{"compound": "WMnFeZn", "space_group": "F-43m, cubic", "system": "in the WMnFeAl lattice", "method": "LDA", "net magnetization [Bohr magnetons per atom]": 0.17}
{"compound": "InGa4AlN6", "space_group": "P3, trigonal", "system": "[0001] axis strained uniaxially by -0.5%", "method": "r2SCAN", "median photon energy hν for optical transitions [eV]": 7.957, "E(ε) − E(0) [meV atom⁻¹]": 0.346, "uniaxial stress (+ tensile, − compressive) [GPa]": -1.634}